DFT results

Within hybrid DFT (HSE06), a cobalt dopant on a ruthenium site in Ba3 Na1 O6 Ru1 (R-3c) (on 1 of 4 sublattice sites) (remark: not the ground state) is found to have a substitution energy of 2.5 eV.
A neutral Hf-on-Sb antisite in Hf6VSb2 (P31m) (27-atom cell, from the pure elements) was studied in SCAN+rVV10 (remark: doubtful: it includes the strain energy of another functional's geometry), where its defect formation energy equals 2.8 eV.